First-principles data

MnAlTeO6 (space group C2/c, No. 15) was studied in r2SCAN+U, where its mean electron effective mass equals 1.30 electron masses. Within r2SCAN, BaAgAl (space group C2/m, No. 12) is found to have an interband ε2 (3 eV) of 10 and an interband ε2 (5 eV) of 3.3.